Task: estimate the r2SCAN+rVV10 result for Y in place of Hf paired with a vacancy of O at the 180° domain wall on (010) in polar orthorhombic (Pca21) Hf0.5Zr0.5O2 (with the tetragonal pattern reversed and the polar layers in register, which is locally Pbca, cations ordered in planes that alternate along c, charge +1, defect at (0, 0, 0) and (0.25, -0.25, -0.25) of the non-polar parent's cell, 3-fold O site, one defect per 53 Å² of wall) (remark: the defect changes its form as the wall passes).
Answer: smallest Y bond length, most stable domain-wall configuration 2.23 Å, q<sub>Bader</sub>(Y) at the most stable domain-wall site 2.27 e, minimum Y bond length in the lower-energy domain 2.23 Å and Bader charge on Y in the energetically favoured domain 2.27 e

Task: estimate the ωB97M-V//ωB97X-D3(BJ) result for the reactant complex of the gas-phase oxygen transfer Ru(tmm)(CO)2 + N2O → RuO(tmm)(CO)2 + N2 (singlet; tmm: trimethylenemethane) (remark: not checked against measurements).
Answer: relative enthalpy ΔH at 298 K (isolated reactants taken as zero) -69.5 kJ mol⁻¹

Task: estimate the r2SCAN result for a Ga atom (bonded to 4 O; 3.50 Å from the defect) at interstitial H (charge -1; as H on metal; nearest metals Zn at 1.7 Å, In at 2.1 Å, Zn at 2.9 Å, In at 2.9 Å and Ga at 3.3 Å) in a-InGaZnO<sub>4</sub> (low density, 4.75 g/cc) (remark: not checked against measurements; a learned potential made the glass; usually not the lowest form at this charge; without the cell's charged background, about 0.2 eV higher per unit of positive charge; with the core hole its sign may differ).
Answer: initial-state Ga 1s binding energy relative to the average for gallium in the defect-free film -0.12 eV and ΔE<sub>B</sub>(Ga 1s, initial state) with respect to the same site in the defect-free cell -0.12 eV

Q: What does HSE06 (partly with r2SCAN force constants) + T-matrix and Boltzmann transport give for a Ge substitutional on Al (Ge<sub>Al</sub>) in AlSb (charge +1, no free-carrier scattering, 1e20 defects/cm³) (remark: the same calculation in r2SCAN missed its lab check on dopants that give free carriers; the defect's scattering is probably a little low)?
A: The lattice thermal conductivity at room temperature with a boundary scattering length of 20 nm is 5.70 W/m·K, the lattice thermal conductivity at room temperature with a boundary scattering length of 100 nm is 14.7 W/m·K and the lattice thermal conductivity at room temperature with a boundary scattering length of 1000 nm is 30.8 W/m·K.

Q: What does r2SCAN-D4//ωB97X-D3(BJ) give for gaseous CoCl(OH) (name: chloro(hydroxo)cobalt) (remark: not checked against measurements)?
A: The first vertical ionization energy is 9.58 eV, the first adiabatic ionization energy is 9.45 eV, the electron affinity (vertical) is 1.73 eV, the EA (adiabatic) is 1.91 eV and the vertical detachment energy of the anion is 2.15 eV.

Q: What does r2SCAN+rVV10 give for the reaction O-H* + Mo(NtBu)2(NMe2)2 → O-Mo(NtBu)(NHtBu)(NMe2)2* (Mo(NtBu)2(NMe2)2 = bis(tert-butylimido)bis(dimethylamido)molybdenum) on amorphous Al<sub>2</sub>O<sub>3</sub> surface bearing 7.2 OH groups per nm² (2.22 nm² cell) (remark: this method missed its lab check on barriers; a lower path may exist; a proton moves first, over the path's highest saddle; one patch of a glass that a learned potential made; the slab has a lower form)?
A: The transition-state energy (relative to the separated reactants, after a proton's move) is -1.74 eV and the transition-state energy of a proton's move on adsorption (relative to the separated reactants) is -1.51 eV.

Q: What does harmonic transition-state theory on RPBE//rev-vdW-DF2 give for breakdown of MoO<sub>2</sub>(C<sub>2</sub>H<sub>4</sub>)F already adsorbed on molybdenum (110) into MoO<sub>2</sub>F* and C<sub>2</sub>H<sub>4</sub>*?
A: The log10(k<sub>f</sub>/s⁻¹) at 200 °C is 8.9, the log10(k<sub>f</sub>/s⁻¹) at 300 °C is 9.7, the log10(k<sub>f</sub>/s⁻¹) at 400 °C is 10.3 and the log10 of the reverse rate constant in s⁻¹ at 300 °C, per site at unit coverages is 5.9.

Q: What does PBEsol give for the Rh adatom on fcc Rh(331) (ideal cut) (remark: the same calculation in r2SCAN missed its lab check)?
A: The E<sub>m∥</sub>, migration barrier in the [-110] direction is 0.71 eV and the diffusion activation energy E<sub>A</sub> ∥ [-110] (formation plus migration) is 1.29 eV.

Q: What does rev-vdW-DF2 give for NiF3 (R-3) (remark: open d shells are described poorly without a U; on a k-mesh that can miss the band edges)?
A: The theoretical energy gap is 0.40 eV.

Q: What does rev-vdW-DF2 give for a bilayer of α-In2Se3-type Ga2Se3 (fourfold side down) in AbBcA AbBcA stacking (sites lettered from the bottom, anions in capitals) (remark: not checked against measurements; rough, as the gap is nearly or fully closed; sensitive to the choice of valence shells)?
A: The energy relative to AbBcA BcCaB stacking is 83.12 meV per unit cell and the d<sub>int</sub> (distance between the layers' facing atomic planes) is 3.854 Å.

Q: What does r2SCAN+rVV10 give for wurtzite Al<sub>0.67</sub>Sc<sub>0.33</sub>N alloyed with Gd at 16.7% of the cation sites (stress-free, one quasi-random Al24Sc16Gd8N48 cell)?
A: The average Bader charge of Al is 2.48 e, the average Bader charge of Sc is 1.88 e, the average Bader charge of Gd is 1.86 e and the average Bader charge of N is -2.18 e.

Task: estimate the rev-vdW-DF2//r2SCAN+rVV10 result for the reaction O-SiH2(NEt2)* → O-SiH2(NHEt)* + CH2=CH2 (alkene elimination; following O-H* + SiH2(NEt2)2 → O-SiH2(NEt2)* + HNEt2; the grafted Si is bonded to one O of the surface) on hydroxylated (101) surface of α-cristobalite SiO<sub>2</sub>, 4.9 OH nm⁻², all single silanols (1.63 nm² cell) (remark: not checked against measurements).
Answer: reaction barrier 1.93 eV and backward barrier from the adsorbed products 1.03 eV

Q: What does RPBE//rev-vdW-DF2 give for the CHCHCHCCO/Cu(111) adsorption system (remark: the same calculation in rev-vdW-DF2 missed its lab check)?
A: The formation energy relative to CH<sub>4</sub>(g), H<sub>2</sub>O(g) and H<sub>2</sub>(g) is 9.77 eV.

Q: What does HSE06-D3//r2SCAN+rVV10 give for W(CO)6 adsorbed on bare monoclinic HfO2(-111) (coverage 0.76 per nm², intact) (remark: not checked against measurements)?
A: The binding energy to the surface (negative if bound) is -1.61 eV.

Q: What does HSE06 give for a Pt interstitial defect (Pt<sub>i</sub>) in alpha-Si<sub>3</sub>N<sub>4</sub> (P31c) (with the pure elements as reservoirs) (remark: a lower state may be missing; a hybrid suits this metal reservoir poorly; not checked against measurements)?
A: The E<sub>form</sub> at the VBM (q = -4) is 24.80 eV.

Q: What does r2SCAN+rVV10 give for Mo(C6H6)2 adsorbed on bare TiN(100) (coverage 0.86 per nm², intact)?
A: The deformation energy of the surface is 0.04 eV, the molecular deformation energy on adsorption is 0.01 eV, the adsorbate-slab interaction energy, excluding deformation energies is -0.95 eV and the nonlocal dispersion component of E<sub>ads</sub> is -0.60 eV.

Q: What does scalar-relativistic ωB97M-V give for a free pair of neutral cesium and mercury atoms (lowest electronic state found, relative to the separate atoms) (remark: not checked against measurements)?
A: The energy relative to the separated atoms at R = 0.4 Å is 9220.0 eV, the energy relative to the separated atoms at R = 0.45 Å is 6469.3 eV, the energy relative to the separated atoms at R = 0.5 Å is 4697.7 eV, the energy relative to the separated atoms at R = 0.6 Å is 2632.6 eV, the energy relative to the separated atoms at R = 0.7 Å is 1530.6 eV and the energy relative to the separated atoms at R = 0.8 Å is 935.0 eV.

Q: What does PBEsol + Boltzmann transport with a constant mean free path give for CoIn<sub>3</sub> (P4<sub>2</sub>/mnm) (r2SCAN structure) (remark: the same calculation in r2SCAN missed its lab check; the mean Hall coefficient's sign depends on the scattering that is assumed)?
A: The ordinary Hall coefficient R<sub>0</sub> at 295 K in a weak field parallel to a (negative for electron-like carriers) is 7.03 ×10⁻¹⁰ m³/C, the normal Hall coefficient at 295 K in a weak magnetic field parallel to c (negative for n-type conduction) is -14.7 ×10⁻¹⁰ m³/C and the direction-averaged initial slope dρ_H/dB of the ordinary Hall resistivity at 295 K (negative if electron-like) is -0.215 ×10⁻¹⁰ m³/C.

Q: What does r2SCAN on r2SCAN+rVV10 geometries give for an unsupported (001) nanosheet comprising 6 cationic layers of orthorhombic Pca21-ZrO<sub>2</sub> (polar axis c, 1×2 cell, with 1 × (O²⁻ added on the positive face and O²⁻ taken off on the negative face) per 53 Å² cell) (remark: not checked against measurements)?
A: The γ<sub>surf</sub> (mean of both faces) is 1.87 J/m2, the total energy relative to the bulk m-phase (P21/c) is 569.2 meV per cation, the E(parent bulk) − E(monoclinic P21/c bulk) is 50.0 meV per cation and the vacuum level of the positively polarized surface relative to the negatively polarized surface is -0.61 eV.

Task: estimate the PBEsol on r2SCAN+rVV10 geometries result for perovskite SrHfO3 with 1 Ga for Hf and 1 F for O in 8 formula units (lowest arrangement found, stress-free, space group P1, pseudocubic axes a ≤ b ≤ c) (remark: this method missed its lab check).
Answer: high-frequency dielectric constant along a 4.36, ε<sub>∞</sub> along b 4.37 and clamped-ion dielectric constant in the c direction 4.28

Q: What does r2SCAN+rVV10 give for a 0°-aligned HfSe<sub>2</sub>-on-GaSe heterobilayer with AbbA-BcA stacking order (sites lettered from the bottom, anions in capitals, strained to a common lattice) (remark: not checked against measurements)?
A: The d<sub>int</sub> (distance between the layers' facing atomic planes) is 3.213 Å, the electrostatic potential difference (vacuum above minus vacuum below) is -50.4 mV, the interlayer C-mode frequency (rigid-layer approximation) is 13.4 1/cm, the LB mode frequency (rigid-layer approximation) is 26.2 1/cm and the electron transfer from the bottom layer to the top layer is 1.19 ×10¹² cm⁻².

Q: What does r2SCAN+rVV10 give for the reaction SnH4(g) + H* → SnH3* + H2(g) (exchange with a surface group; the two bonds swap partners) at a surface Si atom that is rebonded to a step on H-passivated Si(001)-(2×1) with rebonded SB step edges (4.73 nm² cell) (remark: not checked against measurements)?
A: The adsorption energy before reaction, E(adsorbed) − E(separated) is -0.25 eV, the reaction energy ΔE, separated reactants → separated products is -0.47 eV, the energy of reaction from isolated reactants to adsorbed products, before any product desorbs is -0.48 eV and the energy needed to release the adsorbed product into the gas phase is 0.01 eV.

Task: estimate the PW6B95-D3(BJ)//ωB97X-D3(BJ) result for the gas-phase ligand exchange BCl3 + SiH2I2 → BCl2I + SiH2ClI (remark: not checked against measurements).
Answer: ΔH of reaction at 298 K 15.7 kJ mol⁻¹

Q: What does RPBE//r2SCAN+rVV10 give for the removal of one surface atom as SiCl4(g) on rearranged form of bare C54-TiSi2(001), after adsorbing 15.3 Cl per nm² (1.57 nm² cell) (remark: not checked against measurements; a rebuilt layer, which a real surface needn't reach; an upper bound)?
A: The energy required for removal at the least strongly held site found, any ligands being taken from the surface is -0.68 eV.